First-principles data

Calculations on orthorhombic Ta2Fe7 (space group Fmmm, #69) with r2SCAN meta-GGA yield a mean Bader charge on tantalum atoms of 1.02 e and a mean Bader charge on iron atoms of -0.29 e.
Calculations on ZrAuInGa (space group Pmmm) with r2SCAN meta-GGA yield a mean Bader charge on zirconium atoms of 1.43 e, a mean Bader charge on gold atoms of -1.16 e, a mean Bader charge on indium atoms of 0.11 e and a mean Bader charge on gallium atoms of -0.38 e.
With r2SCAN meta-GGA, we obtain for monoclinic Ag3OF (space group P2_1/c, #14) a mean Bader charge on silver atoms of 0.57 e, a mean Bader charge on oxygen atoms of -0.97 e and a mean Bader charge on fluorine atoms of -0.75 e.
Calculations on Rb3Co(NO3)Cl4 (space group Pnma) with r²SCAN+U yield a mean Bader charge on rubidium atoms of 0.89 e, a mean Bader charge on cobalt atoms of 1.20 e, a mean Bader charge on nitrogen atoms of 0.88 e, a mean Bader charge on chlorine atoms of -0.74 e and a mean Bader charge on oxygen atoms of -0.60 e.
With r2SCAN meta-GGA, we obtain for trigonal Ru3P2 (space group P-3m1, #164) a mean Bader charge on ruthenium atoms of 0.08 e and a mean Bader charge on phosphorus atoms of -0.12 e.
With r2SCAN meta-GGA, we obtain for tetragonal Zr2Pt2Zn (space group P4/mbm, #127) a mean Bader charge on zirconium atoms of 1.77 e, a mean Bader charge on platinum atoms of -1.73 e and a mean Bader charge on zinc atoms of -0.07 e.
With r2SCAN meta-GGA, we obtain for monoclinic Y3ONS2 (space group C2/m, #12) a mean Bader charge on yttrium atoms of 2.06 e, a mean Bader charge on oxygen atoms of -1.44 e, a mean Bader charge on nitrogen atoms of -1.86 e and a mean Bader charge on sulfur atoms of -1.45 e.
Calculations on monoclinic Rb2CeSc2S6 (space group C2/m, #12) with r²SCAN+rVV10 yield a mean Bader charge on rubidium atoms of 0.82 e, a mean Bader charge on cerium atoms of 1.96 e, a mean Bader charge on scandium atoms of 1.88 e and a mean Bader charge on sulfur atoms of -1.23 e.
With r2SCAN meta-GGA, we obtain for monoclinic Cu3Mn4S8 (space group Cm, #8) a mean Bader charge on copper atoms of 0.58 e, a mean Bader charge on manganese atoms of 1.30 e and a mean Bader charge on sulfur atoms of -0.87 e.
With r2SCAN meta-GGA, we obtain for Fe4Al2C (space group I41/amd) a mean Bader charge on iron atoms of -0.36 e, a mean Bader charge on aluminum atoms of 1.42 e and a mean Bader charge on carbon atoms of -1.40 e.
Calculations on melilite-type Sr2ZnGe2OS6 with r2SCAN meta-GGA yield a mean Bader charge on strontium atoms of 1.59 e, a mean Bader charge on zinc atoms of 0.99 e, a mean Bader charge on germanium atoms of 1.66 e, a mean Bader charge on oxygen atoms of -1.33 e and a mean Bader charge on sulfur atoms of -1.03 e.
With r2SCAN meta-GGA, we obtain for La3Co2In3 (space group P-62m) a mean Bader charge on lanthanum atoms of 1.23 e, a mean Bader charge on cobalt atoms of -0.85 e and a mean Bader charge on indium atoms of -0.66 e.
Calculations on tetragonal SrRh2SnSb (space group P4/nmm, #129) with r2SCAN meta-GGA yield a mean Bader charge on strontium atoms of 1.42 e, a mean Bader charge on rhodium atoms of -0.87 e, a mean Bader charge on tin atoms of 0.21 e and a mean Bader charge on antimony atoms of 0.11 e.
Calculations on Ba7Bi2AsO2 (space group I4/mmm) with r²SCAN+rVV10 yield a mean Bader charge on barium atoms of 1.24 e, a mean Bader charge on bismuth atoms of -1.86 e, a mean Bader charge on arsenic atoms of -1.98 e and a mean Bader charge on oxygen atoms of -1.49 e.
Calculations on orthorhombic LiTlS2 (space group Pna2_1, #33) with r2SCAN meta-GGA yield a mean Bader charge on lithium atoms of 0.89 e, a mean Bader charge on thallium atoms of 0.96 e and a mean Bader charge on sulfur atoms of -0.93 e.
Calculations on Sc5PtZn4 (space group P4/mmm) with r2SCAN meta-GGA yield a mean Bader charge on scandium atoms of 1.50 e, a mean Bader charge on platinum atoms of -1.95 e and a mean Bader charge on zinc atoms of -1.38 e.
Calculations on tetragonal Mn7GeN2 (space group P4/mmm, #123) with r2SCAN meta-GGA yield a mean Bader charge on manganese atoms of 0.61 e, a mean Bader charge on germanium atoms of -0.96 e and a mean Bader charge on nitrogen atoms of -1.66 e.
Calculations on monoclinic Y2Zr4Ga3C3 (space group C2/c, #15) with r2SCAN meta-GGA yield a mean Bader charge on yttrium atoms of 1.70 e, a mean Bader charge on zirconium atoms of 1.64 e, a mean Bader charge on gallium atoms of -1.16 e and a mean Bader charge on carbon atoms of -2.16 e.
With r2SCAN meta-GGA, we obtain for cubic SrAg4F12 (space group Im-3m, #229) a mean Bader charge on silver atoms of 1.44 e, a mean Bader charge on strontium atoms of 1.76 e and a mean Bader charge on fluorine atoms of -0.63 e.
With r2SCAN meta-GGA, we obtain for orthorhombic LaIrPd (space group Imma, #74) a mean Bader charge on lanthanum atoms of 1.43 e, a mean Bader charge on iridium atoms of -0.90 e and a mean Bader charge on palladium atoms of -0.53 e.
Calculations on tetragonal Y2MgCo (space group P4/mmm, #123) with r2SCAN meta-GGA yield a mean Bader charge on yttrium atoms of 1.25 e, a mean Bader charge on magnesium atoms of -0.54 e and a mean Bader charge on cobalt atoms of -1.95 e.
With r2SCAN meta-GGA, we obtain for Rh2AsO6 (space group Pnnm) a mean Bader charge on rhodium atoms of 1.57 e, a mean Bader charge on arsenic atoms of 2.78 e and a mean Bader charge on oxygen atoms of -0.99 e.
Calculations on Rb2NbCl6 (space group Fm-3m) with r²SCAN+rVV10 yield a mean Bader charge on rubidium atoms of 0.88 e, a mean Bader charge on niobium atoms of 2.20 e and a mean Bader charge on chlorine atoms of -0.66 e.
With r2SCAN meta-GGA, we obtain for LaRh2Ge (space group Cmcm) a mean Bader charge on lanthanum atoms of 1.57 e, a mean Bader charge on rhodium atoms of -0.81 e and a mean Bader charge on germanium atoms of 0.06 e.
With r2SCAN meta-GGA, we obtain for hexagonal BaSrHg4 (space group P6/mmm, #191) a mean Bader charge on barium atoms of 1.31 e, a mean Bader charge on strontium atoms of 1.41 e and a mean Bader charge on mercury atoms of -0.68 e.
Calculations on triclinic Na2AgCeBr8 (space group P-1, #2) with r²SCAN+rVV10 yield a mean Bader charge on sodium atoms of 0.87 e, a mean Bader charge on silver atoms of 0.66 e, a mean Bader charge on cerium atoms of 2.05 e and a mean Bader charge on bromine atoms of -0.56 e.
Calculations on tetragonal HfCoRu2C (space group P4/mmm, #123) with r2SCAN meta-GGA yield a mean Bader charge on hafnium atoms of 1.74 e, a mean Bader charge on cobalt atoms of 0.07 e, a mean Bader charge on ruthenium atoms of -0.37 e and a mean Bader charge on carbon atoms of -1.07 e.
Calculations on trigonal Rb3BaNi2F9 (space group P-3m1, #164) with r²SCAN+U yield a mean Bader charge on rubidium atoms of 0.90 e, a mean Bader charge on barium atoms of 1.69 e, a mean Bader charge on nickel atoms of 1.48 e and a mean Bader charge on fluorine atoms of -0.82 e.
With r²SCAN+rVV10, we obtain for orthorhombic Y3C (space group Immm, #71) a mean Bader charge on yttrium atoms of 0.84 e and a mean Bader charge on carbon atoms of -2.53 e.
Calculations on rhombohedral Pd3AuP8 (space group R-3, #148) with r2SCAN meta-GGA yield a mean Bader charge on palladium atoms of 0.03 e, a mean Bader charge on gold atoms of -0.11 e and a mean Bader charge on phosphorus atoms of 0.00 e.
Calculations on triclinic C14H16O4S (space group P-1, #2) with r²SCAN+rVV10 yield a mean Bader charge on carbon atoms of 0.27 e, a mean Bader charge on hydrogen atoms of 0.05 e, a mean Bader charge on oxygen atoms of -1.17 e and a mean Bader charge on sulfur atoms of 0.18 e.
With r2SCAN meta-GGA, we obtain for tetragonal Mg4Ag5Sn (space group P4/mmm, #123) a mean Bader charge on magnesium atoms of 1.56 e, a mean Bader charge on silver atoms of -1.25 e and a mean Bader charge on tin atoms of 0.04 e.